First-principles data

| compound | system | method | remark | result |
|---|---|---|---|---|
| dissociation of adsorbed CH₃N(CH₂)NH₂ into adsorbed CH₃N(CH)NH₂ and H on Ni(111) | - | rev-vdW-DF2 | not checked against measurements | ΔE_r (each adsorbed species calculated separately) -0.13 eV |
| bare Ru(0001) | reaction Hf(NEtMe)4 → Hf(NEtMe)3* + NEtMe* (Hf(NEtMe)4 = tetrakis(ethylmethylamido)hafnium) at a full inhibitor layer of bis(dimethylamino)dimethylsilane (bound by SiMe2(NMe2)2 → SiC6H17N2* + ½ H2; 1.9 per nm²), 1.57 nm² cell | optB88-vdW//r2SCAN+rVV10 | not checked against measurements; a product has no bond to the surface, and might desorb; other bonds change too; the inhibitors move aside, over an unknown barrier | reaction energy to the adsorbed products, relative to the separated reactants 0.97 eV |